{"formula": "reaction Ti(CH3)(Cp)* → Ti(Cp)* + CH3* on Si-terminated C49-TiSi2(021) (axes a < c < b)", "xc": "rev-vdW-DF2", "transition-state Ti–C bond length for the bond being broken [Å]": 2.79, "imaginary frequency of the transition state (magnitude, rigid slab) [1/cm]": 122, "transition-state net Bader charge of the adsorbate [e]": 0.11, "ZPE difference between transition state and initial state [eV]": -0.03}
{"formula": "Ti(CH3)F3* → TiF3* + CH3* on Al-terminated Al3Ti(110)", "xc": "rev-vdW-DF2", "transition-state Ti–C bond length for the bond being broken [Å]": 3.68, "imaginary frequency of the transition state (magnitude, rigid slab) [1/cm]": 82, "transition-state net Bader charge of the adsorbate [e]": -2.21, "ZPE difference between transition state and initial state [eV]": -0.05}
{"formula": "ALD surface step Ti(CH3)Br3* + H* → TiBr3* + CH4* on the Al-terminated γ-TiAl(110) slab", "xc": "rev-vdW-DF2", "remark": "a much lower path may exist", "transition-state Ti–C bond length for the bond being broken [Å]": 2.29, "d(C–H) at the transition state for the incipient bond [Å]": 1.59, "imaginary frequency of the transition state (magnitude, rigid slab) [1/cm]": 777, "transition-state net Bader charge of the adsorbate [e]": -1.56, "ZPE difference between transition state and initial state [eV]": -0.02}